LiErP4O12 (space group C2/c)
functional: DFT (r2SCAN)
mean phonon frequency (Li): 389 cm-1
mean phonon frequency (Er): 126 cm-1
mean phonon frequency (P): 647 cm-1
mean phonon frequency (O): 538 cm-1